At the DFT-PBEsol level, AlAg2Cu5 [C2/m] (on the lattice of AlNi2Cu5) shows a D(E) averaged from about 0.2 eV below to about 0.2 eV above E_F of 0.284 states/eV per atom. At the BEEF-vdW level, tetragonal Co1 Mo2 [I4/mcm] (-2.25% uniaxial strain along [110], other dimensions held) shows a D(E) averaged from about 0.2 eV below to about 0.2 eV above E_F of 1.121 states/eV per atom. According to MS-B86bl, tetragonal Cd1 Pb3 Se4 [P4/mmm] (-4.5% uniaxial strain along [110]) has a D(E) averaged from about 0.2 eV below to about 0.2 eV above E_F of 0.030 states/eV per atom. At the DFT-PBEsol level, trigonal Cu1 Ni2 Sn2 [P3m1] shows a D(E) averaged from about 0.2 eV below to about 0.2 eV above E_F of 0.357 states/eV per atom.